First-principles data

rubidium potassium beryllium phosphide (Rb2K2BeP2) (space group R-3m)
functional: r2SCAN
E_form: -0.5 eV atom⁻¹

Ga3Al2P2Sb3 (space group R3m)
functional: PET-MAD-S 1.6 (machine-learned potential)
frequency of the lowest Γ-point optical mode (negative values denote imaginary frequencies): 39.37 cm^-1

SrBO3 (space group P1), in the unit cell of BaBO3
functional: r2SCAN
ε_s: 9

sodium indium gallium hydride (Na2InGaH4) (space group Amm2)
functional: PBEsol
frequency of the lowest Γ-point optical mode (negative values denote imaginary frequencies): -33.77 cm^-1